First-principles data

## the gas-phase dissociative ionization e⁻ + RuCpCl(CO)2 → RuCpCl(CO) + CO⁺ + 2 e⁻
PBE0-D3(BJ)//ωB97X-D3(BJ) results
remark: not checked against measurements
minimum energy thermochemically required for the reaction at 0 K: 15.67 eV

## single F-for-O substitution in an amorphous InGaZnO$_{4}$ model obtained by cooling at 3 K ps⁻¹, at an O site originally bonded to Zn at 1.99 Å, In at 2.03 Å, In at 2.05 Å
HISS results
remark: a learned potential made the glass; not checked against measurements; one site in one model
reaction energy for filling the oxygen vacancy with ½F$_{2}$ (charge state 0 → +1, Fermi level at the CBM, negative if favorable): -3.75 eV
reaction energy for filling the oxygen vacancy with ½F$_{2}$ (charge state +2 → +1, Fermi level at the CBM, negative if favorable): -5.22 eV

## gas-phase dissociative electron attachment e⁻ + SnF4(SMe2) → SnF3(SMe2) + F⁻
ωB97M-V//ωB97X-D3(BJ) results
remark: not checked against measurements
minimum energy thermochemically required for the reaction at 0 K: 1.34 eV

## non-crystalline SiO$_{2}$ with 4.1 surface OH groups per square nanometer, reaction O-H* + HfI4 → O-HfI3* + HI at a full inhibitor layer of (dimethylamino)trimethylsilane (bound by SiMe3(NMe2) + H* → SiC3H9* + C2H7N; 2.8 per nm²), less one molecule per cell,, 1.45 nm² cell, gas at 10 Pa
transition-state theory on r2SCAN+rVV10 results
remark: not checked against measurements; one patch of a glass that a learned potential made; the slab has a lower form; with estimated vibrations
Arrhenius parameter E$_{a}$ for the rate constant from the adsorbed state at 250 °C: 0.68 eV
log10 of the frequency factor for reaction of the adsorbed molecule in s⁻¹ at 250 °C: 13.1
log10 of the surface reaction rate constant relative to the adsorbed state, k in s⁻¹, T = 250 °C: 6.5
log10 of the back-reaction rate constant in s⁻¹ at 250 °C: 8.7
E$_{a}$ for desorption of the gaseous product (Arrhenius, 250 °C): 0.32 eV
lg(A/s⁻¹), desorption of the gaseous product, T = 250 °C: 15.2

## layer of atomic F on the Si-terminated C54-TiSi2(111) surface, axes a < b < c, 10.3 F atoms/nm²
rev-vdW-DF2 results
remark: this method missed its lab check on pure metals; the clean surface is partly reconstructed; the layer reconstructs the surface, and other reconstructions may be lower
mean adsorption energy per F atom (F taken from gaseous HF minus ½ H2, negative if exothermic): -1.34 eV

## CH$_{2}$CHCH on N/Ti-terminated TiN(100)
optB88-vdW//rev-vdW-DF2 results
remark: the same calculation in rev-vdW-DF2 missed its lab check
E$_{form}$ using CH$_{4}$ gas and H$_{2}$ gas as references: 3.74 eV

## formation of 2 nitrogen adatoms from adsorbed N$_{2}$ on silicon-terminated tetragonal WSi$_{2}$(112)
rev-vdW-DF2 results
remark: the surface itself rearranges
d(N–N) at the saddle point for the bond being cleaved: 1.83 Å
abs(ν$_{imag}$) at the TS, rigid slab: 433 1/cm
net Bader charge on the adsorbate in the activated complex: -2.71 e
ZPE correction to the forward barrier: -0.02 eV

## aqueous 1:1 reaction of [In(H$_{2}$O)$_{6}$]³⁺ with the C$_{4}$H$_{4}$O$_{4}$²⁻ anion yielding [In(C$_{4}$H$_{4}$O$_{4}$)(H$_{2}$O)$_{5}$]⁺ plus H$_{2}$O, ligand, in any protonation state: succinate
ωB97M-V/SMD//B3LYP-D4 with 12 explicit outer waters results
remark: this method missed its lab check; the method's mean absolute error on like measurements is 1.8 log units
base-10 logarithm of the binding constant K at 25 °C: 8.3
standard reaction free energy ΔG° at 25 °C: -47.4 kJ/mol

## Pd$_{5}$As [C2/m, #12], r2SCAN structure, axes a < b < c
DFT (PBEsol) results
Fermi velocity averaged over the Fermi surface: 3.65 ×10⁵ m/s

## non-crystalline In-Zn oxide of metal composition In:Zn = 1:2, In atom (neighbours O at 2.07, 2.12, 2.16, 2.27 and 2.30 Å; H at 2.06 Å; nearest metal Zn at 3.00 Å; 2.06 Å from the defect) at interstitial H (charge 0; as H on metal; nearest metals Zn at 1.7 Å, In at 2.1 Å, In at 2.5 Å, Zn at 2.9 Å and Zn at 3.0 Å)
LAK on r2SCAN geometries results
remark: a learned potential made the glass; the structure isn't a minimum in HSE06; the isotropic part lacks core polarization; this form is never the stable one in HSE06
¹¹⁵In Fermi contact hyperfine coupling: -124 MHz
¹¹⁵In hyperfine coupling tensor principal component (smallest in magnitude): -106 MHz
¹¹⁵In HFCC (intermediate-magnitude principal component): -133 MHz
¹¹⁵In hyperfine coupling tensor principal component (largest in magnitude): -134 MHz

## Ca-for-Al substitution at the (21-30) 180° domain wall of wurtzite-structure AlN, an IDB* with a kink every 2½ cells, whose step moves those kinks, charge -1, one defect per 82 Å² of wall
HSE06 on r2SCAN+rVV10 geometries results
remark: not checked against measurements; uncorrected for its images' field, which can attract the wall
barrier to the wall stepping through the defect in the more favourable direction: 0.813 eV
migration barrier for the domain-wall step through the defect, harder direction: 0.849 eV
highest overall energy barrier for domain-wall motion past the defect in the easier direction: 1.292 eV
overall energy barrier for the domain wall to pass the defect, harder direction: 1.328 eV

## α-Si3N4 [P31c], Mg on Si's site, on the 6c site with 4 N neighbours at a mean 1.73 Å, with the pure elements as reservoirs
hybrid DFT (HSE06) results
remark: not checked against measurements
formation energy with the Fermi level at midgap: 1.82 eV
equilibrium charge state for a mid-gap Fermi level: -2 e
defect formation energy ΔH$_{D}$,q (q = -1, E$_{F}$ = E$_{V}$): 6.45 eV
defect formation energy ΔH$_{D}$,q (q = -2, E$_{F}$ = E$_{V}$): 7.95 eV

## a-In–Ga–Zn–O with cation ratio In:Ga:Zn = 2:1:1, O atom (bonded to 2 In and 2 Zn; to 2 In and 1 Zn without the defect; 3.90 Å from the defect) at interstitial H (charge -1; as a hydroxyl; nearest metals Ga at 2.4 Å, Zn at 2.5 Å, In at 2.6 Å, Zn at 2.7 Å and Ga at 3.1 Å)
HSE06 on r2SCAN geometries results
remark: such values missed their lab check; a learned potential made the glass; metals trap two of the electrons, and in HSE06 such forms are almost never as stable as charge +1; includes a lasting rearrangement of the glass
C_Q(¹⁷O): 3.91 MHz

## CH$_{3}$CCH* → CH$_{2}$CCH* + H* on the Al-terminated RuAl(100) surface
optB88-vdW//rev-vdW-DF2 results
remark: the same calculation in rev-vdW-DF2 missed its lab check
transition-state energy relative to the gas-phase reactant: -0.23 eV

## freestanding HfO$_{2}$ membrane with (112) faces and 8 cation layers, derived from the tetragonal P42/nmc polymorph, indexed on a 3.6 × 3.6 × 5.2 Å cell, with 1 × (3 O replaced by 2 N) on each face per 36 Å² cell
r2SCAN+rVV10 results
remark: not checked against measurements; the film left that phase as it relaxed, and what it became depends on the search
mean bond length of N bound to 4 cations (inside the film): 2.14 Å
mean Bader charge of N bound to 4 cations (inside the film): -1.67 e

## a-In–Ga–Zn–O with cation ratio In:Ga:Zn = 2:1:3, O atom (bonded to 2 In and 2 Zn at 1.96 to 2.51 Å), defect-free, quenched sample 2
LAK on r2SCAN geometries results
remark: such values missed their lab check; a learned potential made the glass; the sign means little, as η is near 1
C_Q(¹⁷O): -2.88 MHz

## non-crystalline In-Zn oxide of metal composition In:Zn = 1:1, Zn atom (neighbours O at 1.88, 1.92 and 1.95 Å; H at 1.67 Å; nearest metal Zn at 2.96 Å; 1.67 Å from the defect) at interstitial H (charge -1; as H on metal; nearest metals Zn at 1.7 Å, In at 1.8 Å, In at 3.1 Å, Zn at 3.1 Å and In at 3.3 Å)
r2SCAN ΔSCF results
remark: not checked against measurements; a learned potential made the glass; usually not the lowest form at this charge; includes a lasting rearrangement of the glass; without the cell's charged background, about 0.2 eV higher per unit of positive charge
Zn 2p BE shift vs. mean Zn BE of the defect-free film: -0.24 eV

## pristine AlN(10-10), surface Al atom (bonded to 3 N, and to Cl of the adsorbate; 0.1 Å above the adsorbate-free surface's top heavy atom) beside the adsorbed product of the step MoO2Cl2 → MoO2Cl* + Cl*, coverage 1.08 per nm²
r2SCAN ΔSCF on r2SCAN+rVV10 geometries results
remark: its lab check passed, but had no case like this; its calibration, in a metal, may not carry over; the product may have lower forms
E$_{B}$(Al 2p3/2) (adsorbate-free surface E$_{vac}$ = 0, calibrated to one experimental line): 78.51 eV

## a-In–Ga–Zn–O with cation ratio In:Ga:Zn = 1:3:2, Zn atom (neighbours O at 1.92, 1.95 and 2.33 Å; H at 1.65 Å; nearest metal Zn at 2.90 Å; 1.65 Å from the defect) at an O vacancy holding one H (charge 0; as H on metal; the missing O was bonded to 1 In, 1 Ga and 1 Zn; nearest metals Zn at 1.8 Å, Ga at 1.8 Å, In at 2.5 Å, Ga at 3.1 Å and Zn at 3.2 Å)
HSE06 on r2SCAN geometries results
remark: a learned potential made the glass; this form is never the stable one in HSE06
s contribution to the local spin moment in the PAW sphere: -0.001 electrons
p component of the local spin magnetization in the PAW sphere: 0.013 electrons
on-site d spin population (PAW sphere): 0.013 electrons

## amorphous In-Ga-Zn oxide (In:Ga:Zn = 1:1:2), O atom (bonded to 3 In and 1 Zn at 2.01 to 2.19 Å), defect-free, quenched sample 3
DFT (r2SCAN) results
remark: such values missed their lab check; a learned potential made the glass
C_Q(¹⁷O): -1.46 MHz
EFG asymmetry parameter η: 0.68

## alpha-alumina, N$_{\mathrm{O}}$, neutral, 1 unpaired electron, 1e20 defects/cm³, averaged over directions
HSE06 (partly with r2SCAN force constants) + T-matrix and Boltzmann transport results
remark: the same calculation in r2SCAN missed its lab check; leaves out scattering by the defect's spin or reorientation
phonon thermal conductivity at 200 K: 69.3 W/m-K
phonon thermal conductivity at 400 K: 25.1 W/m-K
phonon thermal conductivity at 600 K: 16.0 W/m-K

## amorphous Ga-Zn oxide (Ga:Zn = 5:1), Ga atom (neighbours O at 1.81, 1.82 and 1.87 Å; nearest metal Ga at 2.80 Å; 1.83 Å from the defect) with the most spin in its sphere at an O vacancy holding one H (charge 0; as H on metal; the missing O was bonded to 2 Ga and 1 Zn; nearest metals Ga at 1.7 Å, Ga at 1.8 Å, Zn at 2.4 Å, Ga at 2.9 Å and Ga at 3.1 Å)
DFT (r2SCAN) results
remark: not checked against measurements; a learned potential made the glass; this method's Ga and In couplings were 30 to 70% too small in two measured radicals; the isotropic part lacks core polarization; this form is never the stable one in HSE06
isotropic average Tr(A)/3 of the ⁶⁹Ga hyperfine tensor: 1127 MHz
⁶⁹Ga principal hyperfine coupling (smallest in magnitude): 1056 MHz
principal ⁶⁹Ga hyperfine coupling constant of intermediate magnitude: 1057 MHz
⁶⁹Ga hyperfine tensor eigenvalue of greatest magnitude: 1267 MHz

## bond cleavage in CH$_{3}$NCH$_{2}$* yielding CH$_{3}$NCH* + H* on ε-TaN(10-11) terminated by N atoms
optB88-vdW//rev-vdW-DF2 results
remark: the same calculation in rev-vdW-DF2 missed its lab check
activation energy from the adsorbed reactant: 0.47 eV
transition-state energy relative to the gas-phase reactant: -2.79 eV

## the reaction Co(iPr-dad)2(g) + 3/2 SiH3Cl(g) → CoSi(s) + 2 CH3CH(CH3)NCCHNC(CH3)CH3(g) + 1/2 SiHCl3(g) + 4 H2(g), iPr-dad: 1,4-diisopropyl-1,4-diazabutadiene
optB88-vdW//rev-vdW-DF2 results
remark: this method missed its lab check, putting depositions too far uphill
reaction energy (electronic): 2.59 eV
reaction Gibbs energy at 200 °C with all gaseous species at partial pressures of 1 bar: -0.83 eV
reaction Gibbs energy at 300 °C with all gaseous species at partial pressures of 1 bar: -1.42 eV
reaction Gibbs energy at 400 °C with all gaseous species at partial pressures of 1 bar: -2.02 eV